Calculated properties

DFT-HSE06 predicts that a Si atom (bonded to 3 O at 1.60 to 1.63 Å and 1 Se at 2.22 Å; bonded to the added Se; 2.2 Å into the amorphous SiO2 from the interface) at an N dangling bond (backed by two Si) with Se in place of the N (charge 0; 2.1 Å into the amorphous SiO2 from the interface) in a stack of nitrided SiO2/Si(001) (remark: one small model of the interface) has an IAO partial charge on Si in the ground state of 1.57 e.
RPBE + transition-state theory with r²SCAN vibrations gives Ru2Al3 (space group I4/mmm) (stoichiometric crystal) (remark: the same calculation in r2SCAN missed its lab check on diffusion in compounds; uses lower magnetic states in which it wasn't relaxed; a lower path may exist) an E_a of Ru net-transport diffusivity (not tracer) at 300 °C, ⊥ c of 4.20 eV, a log10 D of Ru (D in cm²/s, net transport, not tracer) at 100 °C, perpendicular to the c axis of -57.4, a log10 D of Ru (D in cm²/s, net transport, not tracer) at 300 °C, perpendicular to the c axis of -37.6 and a log10 D of Ru (D in cm²/s, net transport, not tracer) at 400 °C, perpendicular to the c axis of -32.1.
r²SCAN+rVV10 gives the GeH4/monoclinic ZrO2(-111) adsorption system, bare surface (coverage 0.75 per nm², intact) (remark: not checked against measurements) an E_slab+ads − E_slab − E_ads,free of -0.45 eV.
r²SCAN-D4//ωB97X-D3(BJ) predicts that the reactant complex of the gas-phase reaction CoCp(CO) + B(OH)(OSiH3)2 → CoH(OB(OSiH3)2)Cp(CO) (triplet; second reactant: a molecular model of boron's hydroxyl; surface modeled: silica) (remark: not checked against measurements) has a relative enthalpy ΔH at 298 K (isolated reactants taken as zero) of -41.3 kJ mol⁻¹.
LDA on rescaled PBEsol geometries predicts that the close-packed ledges of alternating A and B character on the (0001) surface plane of Ru (ruthenium) (space group P63/mmc) (unreconstructed, one layer high, from the vicinal (01-16) surface with terraces 7.0 Å wide, mean of two alternating steps) (remark: the same calculation in r2SCAN+rVV10 missed its lab check) has an energy to form one repeat length of step edge of 649 meV and a formation energy per unit length of step edge of 242.6 meV/Å.
RPBE gives NiAs-type nickel bismuthide (remark: not checked against measurements) an electron-phonon coupling constant λ of 0.354, a transport e-ph coupling strength in the a direction, λ_tr,a of 0.372, a transport electron-phonon coupling strength λ_tr for current along c of 0.390 and an ω_log of 10.5 meV.
r²SCAN on r²SCAN+rVV10 geometries gives a B atom (bonded to 3 Br) of gaseous boron tribromide (BBr3) (isolated molecule) a ground-state q_Bader(B) of 1.73 e and a Bader charge on core-ionised B, counting the hole's positive charge of 0.07 e.
DFT-r2SCAN gives an O atom (bonded to 2 In and 2 Zn; 3.36 Å from the defect) at interstitial H (charge +1; as a hydroxyl; nearest metals Zn at 2.5 Å, Zn at 2.7 Å, Zn at 2.8 Å, In at 2.9 Å and Ga at 3.6 Å) in amorphous In-Ga-Zn oxide (In:Ga:Zn = 4:2:3) (remark: not checked against measurements; a learned potential made the glass; without the cell's charged background, about 0.2 eV higher per unit of positive charge; with the core hole its sign may differ) an initial-state oxygen 1s core-electron binding energy minus its mean value in the film without defects of 0.44 eV and an O 1s BE shift (initial state only, same atom, defective minus pristine) of 0.38 eV.
DFT-HSE06 predicts that a vacancy–bismuth defect pair (v_Ge–Bi_Ge) in alpha-germanium (net spin 1 μB at charge -2 and 0 μB at charge -3) (remark: depends on the cell's size; such energies were too low in their lab check) has a vertical photoluminescence energy for electron capture at charge -2 of 0.16 eV, a vertical optical transition energy for electron ionization at q = -3 of 0.25 eV, a vertical PL energy, valence band hole captured by the defect at q = -3 of 0.54 eV and a vertical optical ionization energy, hole to the valence band, initial charge state -2 of 0.63 eV.
r²SCAN+rVV10 gives a free-standing Hf0.5Zr0.5O2 slab (parent phase: polar orthorhombic Pca21, orientation: (101), cation layers: 8) (polar axis c, Hf and Zr in alternate planes, at -1.5% biaxial strain, bare, faces named by its polarization as cut) (remark: not checked against measurements; the film left that phase as it relaxed, and what it became depends on the search) a d_7,8 (cation layers numbered from the P+ surface) of 1.534 angstrom.
PBEsol on r²SCAN+rVV10 geometries gives Fe in place of Li at the 180° domain wall on (11-20) in R3c LiNbO3 (the Y wall, charge +2, defect at (0.25, 0.25, 0.25) of the non-polar parent's rhombohedral cell, one defect per 82 Å² of wall) (remark: not checked against measurements; uncorrected for its images' field, which can attract the wall) an E_b (wall step through the defect, easier direction) of 0.585 eV, an energy barrier for the domain wall to step through the defect in the harder direction of 0.646 eV, an overall migration barrier of the domain wall past the defect in the easier direction of 0.646 eV and an overall migration barrier of the domain wall past the defect in the harder direction of 0.676 eV.
r²SCAN+rVV10//PBE0-D3(BJ) gives the gas-phase reaction SiH3N(C(CH3)(NCH(CH3)2))(CH(CH3)2) → HiPr-amd + SiH2 (HiPr-amd: N,N'-diisopropylacetamidine) (remark: the same calculation in ωB97M-V missed its lab check on main-group barriers; the saddle lies below the separated products) a ΔH‡(298 K), single step of 124.5 kJ mol⁻¹.
rev-vdW-DF2 predicts that Al(CH3CH(CH3)O)(CH3)2 adsorbed on Al-terminated γ-TiAl(110) has an Al-O bond length of the adsorbed species of 1.88 angstrom and a C-O bond length of the adsorbed species of 1.46 angstrom.
HSE06 on r²SCAN+rVV10 geometries gives gadolinium-doped tetragonal ZrO2 (space group P42/nmc) with Gd on 6.25% of its cation sites and compensating vacancies on 1.56% of its O sites (stress-free, one quasi-random Zr30Gd2O63 cell) (remark: the same calculation in r2SCAN+rVV10 missed its lab check) an energy relative to the polar o-phase (Pca2_1) of 5.7 meV per formula unit.
RPBE//rev-vdW-DF2 predicts that CH3CH2CH2 adsorbed on the nitrogen-terminated (10-11) face of epsilon-phase TaN (remark: the same calculation in rev-vdW-DF2 missed its lab check) has a formation energy referenced to gas-phase CH4 and H2 of 1.80 eV.
ωB97M-V//ωB97X-D3(BJ) gives gaseous Ta(NtBu)H (name: (tert-butylimido)hydridotantalum) (remark: a ground state's spin is unsure; spin-contaminated; lacks the spin-orbit correction) a ground-state spin multiplicity (2S + 1) of 1.
DFT-HSE06 predicts that H_i near the a-Al2O3/a-In3GaZn2O8 interface (2.8 Å into the amorphous In3GaZn2O8 from interface 1, bonded to 1 O at charge +1, bonded to 1 In + 1 Zn at charge -1) (remark: one site in one model; a metastable level; the glass itself may hold the carrier; this method missed its lab check; includes rebonding) has an ε_vert(0→-1) − E_VBM(a-In3GaZn2O8) of 2.76 eV, an E_relax after vertical transition (0 → -1) of 1.50 eV, an ε_vert(-1→0) − E_VBM(a-In3GaZn2O8) of 0.30 eV, an E_relax after vertical transition (-1 → 0) of 0.96 eV and a mass-weighted displacement ΔQ between charge states 0 and -1 of 6.0 amu^½ Å.
ωB97M-V//ωB97X-D3(BJ) predicts that the gas-phase electron-impact dissociative ionization e + AgCl(PH3) → Ag(PH3)⁺ + Cl + 2e (remark: not checked against measurements) has a thermochemical threshold at 0 K of 10.05 eV.
r²SCAN+rVV10 gives one NH3 molecule in amorphous SiBCN with 8 at.% H (Si28B24N54C8H10 model) (at one cell's lowest site, centred 1.88 Å from the nearest atom of the undisturbed glass, closest contact N to B 1.57 Å) (remark: not checked against measurements; the glass is a bond-switching model; for the intact gas, which may also react with the glass) a solution energy (relative to the free gas, negative if bound) of -1.22 eV and a ZPE correction to the solution energy of 0.18 eV.
PBE0-D3(BJ)//ωB97X-D3(BJ) gives the CuI···HCOOH precursor complex on the gas-phase protolysis pathway to Cu(HCOO) + HI (singlet) (remark: not checked against measurements) a relative enthalpy ΔH at 298 K (isolated reactants taken as zero) of -110.8 kJ mol⁻¹.
RPBE//rev-vdW-DF2 predicts that the reaction CCHC* → CHC* + C* on Ir(211) (remark: not checked against measurements) has a reaction energy E_rxn, non-interacting separate adsorbates of -0.46 eV.
optB88-vdW//rev-vdW-DF2 predicts that surface fragment Al(Me-amd)Cl2 on the Al/Sc-terminated (111) face of Al3Sc (Me-amd: N,N'-dimethylacetamidinate) (remark: the same calculation in rev-vdW-DF2 missed its lab check on binding energies; a pose with a barely broken bond is lower; some starts fell apart, so it may be short-lived) has an adsorption free energy in the harmonic approximation at 200 °C and 10 Pa of -0.08 eV, an adsorption free energy in the harmonic approximation at 300 °C and 10 Pa of 0.23 eV and an adsorption free energy in the harmonic approximation at 400 °C and 10 Pa of 0.53 eV.
PBE0-D3(BJ)//ωB97X-D3(BJ) predicts that the polar dissociation of an isolated TeOCl molecule to TeCl⁺ and O⁻ by electron impact (remark: not checked against measurements) has a thermochemical threshold at 0 K of 11.03 eV.
DFT-r2SCAN predicts that an O vacancy holding one H (charge 0; as H on metal; the missing O was bonded to 2 Ga and 2 Zn; nearest metals Ga at 1.9 Å, Zn at 2.1 Å, Ga at 2.1 Å, Zn at 3.2 Å and Ga at 3.2 Å) in amorphous Ga-Zn-O with Ga:Zn = 2:1 (remark: not checked against measurements; a learned potential made the glass; this form is never the stable one in HSE06) has an overall ESR hyperfine broadening from In, Ga and H nuclei (standard deviation σ) of 92.5 mT, a root-mean-square width of the entire electron spin resonance spectrum arising from indium, gallium and hydrogen hyperfine interactions (neglecting the nucleus that broadens it most) of 3.9 mT and a spin-density participation ratio normalised to a cell of about 170 atoms of 0.034.
r²SCAN-D4//PBE0-D3(BJ) gives the gas-phase reaction Cr(CO)5(CNMe) → Cr(CO)4(CNMe) + CO (CNMe: methyl isocyanide) (remark: this method missed its lab check) a bond dissociation enthalpy at 298 K of 185.1 kJ mol⁻¹.
DFT-r2SCAN gives titanium tin carbide MAX phase (r2SCAN structure) a ballistic-limit conductance per cross-sectional area, current crossing the (0001) plane of 0.322 ×10¹⁵ S/m², a ballistic-limit conductance per cross-sectional area, current crossing the (10-10) plane of 0.639 ×10¹⁵ S/m², a ballistic-limit conductance per cross-sectional area, current crossing the (11-20) plane of 0.641 ×10¹⁵ S/m² and a ballistic-limit conductance per cross-sectional area, current crossing the (10-11) plane of 0.642 ×10¹⁵ S/m².
r²SCAN+rVV10//rev-vdW-DF2 gives the sublimation ZnCl2(s) → ZnCl2(g) (layered structure, space group P42/nmc, 2 formula units per primitive cell) (remark: the same calculation in rev-vdW-DF2 missed its lab check on differences between like compounds) a vibrationless sublimation energy Δ_subE at 0 K of 157.3 kJ mol⁻¹ and a sublimation enthalpy ΔH_sub at 298 K of 153.8 kJ mol⁻¹.
HISS gives a vacancy of O in α-Al2O3 (space group R-3c) (net spin 0 μB at charge +2 and 1 μB at charge +1) (remark: such values missed their lab check) a luminescence band width at 0 K for capture of an electron by the defect with charge +2 of 0.78 eV and a luminescence band width at 0 K for capture of a hole by the defect with charge +1 of 0.79 eV.
r²SCAN+rVV10//rev-vdW-DF2 predicts that HCOOH(a) → COOH(a) + H(a) on the Mo(110) surface with a preadsorbed oxygen density of 10.7 atoms/nm² (1.12 nm² cell) (remark: not checked against measurements; the layer rearranges into a lower form than its reference; the layer has a lower arrangement that the search missed) has a reaction energy E_rxn, non-interacting separate adsorbates of -0.76 eV.
DFT-r2SCAN predicts that 1/2[1-10](111) slip in BAs (boron arsenide) (space group F-43m) (in the shuffle set, with 2×10²⁰ free holes per cm³) (remark: not checked against measurements) has a γ_usf with in-plane atomic positions held fixed and relaxation along the plane normal of 3112 mJ/m², a position of the unstable stacking fault as a fraction of the slip vector (normal relaxation only) of 0.5 and a maximum restoring stress, relaxation along the plane normal only of 32.19 GPa.
r²SCAN+rVV10 gives rutile TiO2 ((100) film clamped to the lattice of WO2, space group C2) (remark: not checked against measurements; one mode may be slightly unstable) an O contribution to the valence band maximum of 0.93, a Ti contribution to the valence band maximum of 0.07, a proportion of the conduction band edge derived from titanium states of 0.92 and a proportion of the conduction band edge derived from oxygen states of 0.08.
DFT-PBEsol gives wz-AlN:Ca,Zr with 8.33% Ca and 8.33% Zr as percentages of all cation sites ((0001) film at +1% biaxial strain, one quasi-random Al40Ca4Zr4N48 cell) (remark: not checked against measurements) a unit-cell edge length a of 3.246 angstrom and a cell length c of 5.002 angstrom.